C$_{10}$H$_{12}$N$_6$O (C2/c, no. 15) / r²SCAN+rVV10 / principal EFG component V$_{zz}$ at the O site 23.6 ×10²¹ V/m² / EFG asymmetry parameter η at the O site 0.80 / magnitude of the O quadrupole coupling constant 14.6 MHz / highest pure quadrupole resonance frequency of oxygen 4.00 MHz
Cs$_2$PtPo$_2$ (Immm, no. 71) / r²SCAN+rVV10 / principal EFG component V$_{zz}$ at the Cs site 7.47 ×10²¹ V/m² / EFG asymmetry parameter η at the Cs site 0.83 / magnitude of the Cs quadrupole coupling constant 0.619 MHz / highest pure quadrupole resonance frequency of cesium 0.123 MHz / principal EFG component V$_{zz}$ at the Po site -77.1 ×10²¹ V/m² / EFG asymmetry parameter η at the Po site 0.18
Hf$_6$Co$_7$Ga$_{16}$ (Fm$\bar{3}$m, no. 225) / r2SCAN meta-GGA / principal EFG component V$_{zz}$ at the Hf site 16.6 ×10²¹ V/m² / EFG asymmetry parameter η at the Hf site 0.00 / magnitude of the Hf quadrupole coupling constant 1349 MHz / highest pure quadrupole resonance frequency of hafnium 289 MHz
Hf3AuCN (P-3m1) / r2SCAN meta-GGA / principal EFG component V$_{zz}$ at the C site 0.28 ×10²¹ V/m² / EFG asymmetry parameter η at the C site 0.00 / principal EFG component V$_{zz}$ at the N site -0.60 ×10²¹ V/m² / EFG asymmetry parameter η at the N site 0.00 / magnitude of the N quadrupole coupling constant 0.294 MHz / highest pure quadrupole resonance frequency of nitrogen 0.221 MHz
TiPTe (Immm, no. 71) / r2SCAN meta-GGA / principal EFG component V$_{zz}$ at the Ti site 2.53 ×10²¹ V/m² / EFG asymmetry parameter η at the Ti site 0.97 / magnitude of the Ti quadrupole coupling constant 15.1 MHz / highest pure quadrupole resonance frequency of titanium 2.91 MHz / principal EFG component V$_{zz}$ at the P site 5.62 ×10²¹ V/m² / EFG asymmetry parameter η at the P site 0.16
RbSrScCl$_6$ (P$\bar{3}$1c, no. 163) / r²SCAN+rVV10 / principal EFG component V$_{zz}$ at the Rb site 0.198 ×10²¹ V/m² / EFG asymmetry parameter η at the Rb site 0.00 / magnitude of the Rb quadrupole coupling constant 0.638 MHz / highest pure quadrupole resonance frequency of rubidium 0.319 MHz / principal EFG component V$_{zz}$ at the Sr site 3.22 ×10²¹ V/m² / EFG asymmetry parameter η at the Sr site 0.00
Ni$_2$InSe$_3$ (P$\bar{3}$m1, no. 164) / r2SCAN meta-GGA / principal EFG component V$_{zz}$ at the In site -7.89 ×10²¹ V/m² / EFG asymmetry parameter η at the In site 0.01 / magnitude of the In quadrupole coupling constant 147 MHz / highest pure quadrupole resonance frequency of indium 24.6 MHz / principal EFG component V$_{zz}$ at the Se site -7.48 ×10²¹ V/m² / EFG asymmetry parameter η at the Se site 0.62
Rb$_3$Na$_2$CuF$_9$ (P$\bar{3}$m1, no. 164) / r2SCAN meta-GGA / principal EFG component V$_{zz}$ at the Na site -0.29 ×10²¹ V/m² / EFG asymmetry parameter η at the Na site 0.00 / magnitude of the Na quadrupole coupling constant 0.728 MHz / highest pure quadrupole resonance frequency of sodium 0.364 MHz / principal EFG component V$_{zz}$ at the Cu site -0.07 ×10²¹ V/m² / EFG asymmetry parameter η at the Cu site 0.00
Sn4Se3S (P2/c) / r²SCAN+rVV10 / principal EFG component V$_{zz}$ at the S site -0.39 ×10²¹ V/m² / EFG asymmetry parameter η at the S site 0.81 / magnitude of the S quadrupole coupling constant 0.647 MHz / highest pure quadrupole resonance frequency of sulfur 0.357 MHz
tetragonal La2NTeF (I-4m2) / r2SCAN meta-GGA / principal EFG component V$_{zz}$ at the La site -15.0 ×10²¹ V/m² / EFG asymmetry parameter η at the La site 0.08 / magnitude of the La quadrupole coupling constant 74.6 MHz / highest pure quadrupole resonance frequency of lanthanum 16.0 MHz / principal EFG component V$_{zz}$ at the N site 0.25 ×10²¹ V/m² / EFG asymmetry parameter η at the N site 0.00
Ag2CuS2 (Immm) / r2SCAN meta-GGA / principal EFG component V$_{zz}$ at the S site -4.56 ×10²¹ V/m² / EFG asymmetry parameter η at the S site 0.84 / magnitude of the S quadrupole coupling constant 7.65 MHz / highest pure quadrupole resonance frequency of sulfur 4.25 MHz
Ba$_2$CaSb$_2$ (P2$_1$/c, no. 14) / r²SCAN+rVV10 / principal EFG component V$_{zz}$ at the Ca site 1.27 ×10²¹ V/m² / EFG asymmetry parameter η at the Ca site 0.16 / magnitude of the Ca quadrupole coupling constant 1.26 MHz / highest pure quadrupole resonance frequency of calcium 0.269 MHz
La$_2$PtAl$_3$ (P6$_3$/mmc, no. 194) / r2SCAN meta-GGA / principal EFG component V$_{zz}$ at the La site 19.9 ×10²¹ V/m² / EFG asymmetry parameter η at the La site 0.00 / magnitude of the La quadrupole coupling constant 99.3 MHz / highest pure quadrupole resonance frequency of lanthanum 21.3 MHz / principal EFG component V$_{zz}$ at the Al site -1.47 ×10²¹ V/m² / EFG asymmetry parameter η at the Al site 0.76
K2SrPbF8 (P2/m) / r2SCAN meta-GGA / principal EFG component V$_{zz}$ at the K site 2.35 ×10²¹ V/m² / EFG asymmetry parameter η at the K site 0.99 / magnitude of the K quadrupole coupling constant 3.43 MHz / highest pure quadrupole resonance frequency of potassium 1.97 MHz / principal EFG component V$_{zz}$ at the Sr site -8.76 ×10²¹ V/m² / EFG asymmetry parameter η at the Sr site 0.51
Y$_2$Ni$_9$In (Cmmm, no. 65) / r2SCAN meta-GGA / principal EFG component V$_{zz}$ at the Y site 7.60 ×10²¹ V/m² / EFG asymmetry parameter η at the Y site 0.37 / principal EFG component V$_{zz}$ at the In site -16.2 ×10²¹ V/m² / EFG asymmetry parameter η at the In site 0.75 / magnitude of the In quadrupole coupling constant 303 MHz / highest pure quadrupole resonance frequency of indium 48.0 MHz
SrAg$_2$PbCl$_6$ (R$\bar{3}$, no. 148) / r²SCAN+rVV10 / principal EFG component V$_{zz}$ at the Ag site 1.11 ×10²¹ V/m² / EFG asymmetry parameter η at the Ag site 0.01 / principal EFG component V$_{zz}$ at the Sr site 0.99 ×10²¹ V/m² / EFG asymmetry parameter η at the Sr site 0.00 / magnitude of the Sr quadrupole coupling constant 7.30 MHz / highest pure quadrupole resonance frequency of strontium 1.22 MHz
Sr$_2$Pd$_3$O$_8$ (R$\bar{3}$m, no. 166) / r2SCAN meta-GGA / principal EFG component V$_{zz}$ at the Sr site -12.0 ×10²¹ V/m² / EFG asymmetry parameter η at the Sr site 0.00 / magnitude of the Sr quadrupole coupling constant 88.8 MHz / highest pure quadrupole resonance frequency of strontium 14.8 MHz
(ClO$_2$)GeF$_5$ (C222$_1$, no. 20) / r²SCAN+rVV10 / principal EFG component V$_{zz}$ at the Ge site -10.9 ×10²¹ V/m² / EFG asymmetry parameter η at the Ge site 0.22 / magnitude of the Ge quadrupole coupling constant 51.8 MHz / highest pure quadrupole resonance frequency of germanium 8.60 MHz
V2NiPd (P4/mmm) / r2SCAN meta-GGA / principal EFG component V$_{zz}$ at the V site 2.25 ×10²¹ V/m² / EFG asymmetry parameter η at the V site 0.00 / magnitude of the V quadrupole coupling constant 2.83 MHz / highest pure quadrupole resonance frequency of vanadium 0.605 MHz / principal EFG component V$_{zz}$ at the Ni site -0.86 ×10²¹ V/m² / EFG asymmetry parameter η at the Ni site 0.00
ordered Sr$_{0.5}$Ca$_{0.5}$Sn (P4/mmm, no. 123) / r2SCAN meta-GGA / principal EFG component V$_{zz}$ at the Sr site -3.38 ×10²¹ V/m² / EFG asymmetry parameter η at the Sr site 0.00 / magnitude of the Sr quadrupole coupling constant 24.9 MHz / highest pure quadrupole resonance frequency of strontium 4.15 MHz / principal EFG component V$_{zz}$ at the Ca site -1.35 ×10²¹ V/m² / EFG asymmetry parameter η at the Ca site 0.00
LaY$_2$Ru (Cmcm, no. 63) / r2SCAN meta-GGA / principal EFG component V$_{zz}$ at the Ru site -10.6 ×10²¹ V/m² / EFG asymmetry parameter η at the Ru site 0.27 / magnitude of the Ru quadrupole coupling constant 118 MHz / highest pure quadrupole resonance frequency of ruthenium 35.0 MHz
α-ThSi2-type lanthanum disilicide (I4$_1$/amd, no. 141) / r2SCAN meta-GGA / principal EFG component V$_{zz}$ at the La site -1.51 ×10²¹ V/m² / EFG asymmetry parameter η at the La site 0.00 / magnitude of the La quadrupole coupling constant 7.52 MHz / highest pure quadrupole resonance frequency of lanthanum 1.61 MHz / principal EFG component V$_{zz}$ at the Si site -3.34 ×10²¹ V/m² / EFG asymmetry parameter η at the Si site 0.89
C$_6$H$_9$BrINO (P2$_1$/c, no. 14) / r²SCAN+rVV10 / principal EFG component V$_{zz}$ at the Br site -3.15 ×10²¹ V/m² / EFG asymmetry parameter η at the Br site 0.49 / magnitude of the Br quadrupole coupling constant 23.5 MHz / highest pure quadrupole resonance frequency of bromine 12.2 MHz
La3Ir8In (R3m) / r2SCAN meta-GGA / principal EFG component V$_{zz}$ at the In site -1.46 ×10²¹ V/m² / EFG asymmetry parameter η at the In site 0.00 / magnitude of the In quadrupole coupling constant 27.2 MHz / highest pure quadrupole resonance frequency of indium 4.54 MHz
CaNi$_5$Ga$_2$ (Immm, no. 71) / r2SCAN meta-GGA / principal EFG component V$_{zz}$ at the Ca site -1.35 ×10²¹ V/m² / EFG asymmetry parameter η at the Ca site 0.84 / magnitude of the Ca quadrupole coupling constant 1.34 MHz / highest pure quadrupole resonance frequency of calcium 0.265 MHz / principal EFG component V$_{zz}$ at the Ga site 3.67 ×10²¹ V/m² / EFG asymmetry parameter η at the Ga site 0.52
MgPd$_6$Si$_4$ (P$\bar{6}$m2, no. 187) / r2SCAN meta-GGA / principal EFG component V$_{zz}$ at the Mg site -0.36 ×10²¹ V/m² / EFG asymmetry parameter η at the Mg site 0.00 / magnitude of the Mg quadrupole coupling constant 1.72 MHz / highest pure quadrupole resonance frequency of magnesium 0.515 MHz
La$_4$SnBiO (Cmcm, no. 63) / r²SCAN+rVV10 / principal EFG component V$_{zz}$ at the O site -0.16 ×10²¹ V/m² / EFG asymmetry parameter η at the O site 0.37 / magnitude of the O quadrupole coupling constant 0.099 MHz / highest pure quadrupole resonance frequency of oxygen 0.029 MHz
CaMnF$_6$ (C2/m, no. 12) / r²SCAN+U / principal EFG component V$_{zz}$ at the Ca site 0.38 ×10²¹ V/m² / EFG asymmetry parameter η at the Ca site 0.10 / magnitude of the Ca quadrupole coupling constant 0.370 MHz / highest pure quadrupole resonance frequency of calcium 0.079 MHz / principal EFG component V$_{zz}$ at the Mn site -0.043 ×10²¹ V/m² / EFG asymmetry parameter η at the Mn site 0.95
Ag5Al (P-62m) / r2SCAN meta-GGA / principal EFG component V$_{zz}$ at the Al site 0.05 ×10²¹ V/m² / EFG asymmetry parameter η at the Al site 0.00 / magnitude of the Al quadrupole coupling constant 0.172 MHz / highest pure quadrupole resonance frequency of aluminum 0.052 MHz
Mg$_5$Pd (P$\bar{6}$2m, no. 189) / r2SCAN meta-GGA / principal EFG component V$_{zz}$ at the Pd site 0.09 ×10²¹ V/m² / EFG asymmetry parameter η at the Pd site 0.00 / magnitude of the Pd quadrupole coupling constant 1.50 MHz / highest pure quadrupole resonance frequency of palladium 0.449 MHz
magnesite (MgCO3) (R-3c) / r2SCAN meta-GGA / principal EFG component V$_{zz}$ at the O site 12.5 ×10²¹ V/m² / EFG asymmetry parameter η at the O site 0.92 / magnitude of the O quadrupole coupling constant 7.74 MHz / highest pure quadrupole resonance frequency of oxygen 2.08 MHz
Ba$_5$CaMg$_6$ (Immm, no. 71) / r2SCAN meta-GGA / principal EFG component V$_{zz}$ at the Ca site 0.81 ×10²¹ V/m² / EFG asymmetry parameter η at the Ca site 0.48 / magnitude of the Ca quadrupole coupling constant 0.803 MHz / highest pure quadrupole resonance frequency of calcium 0.168 MHz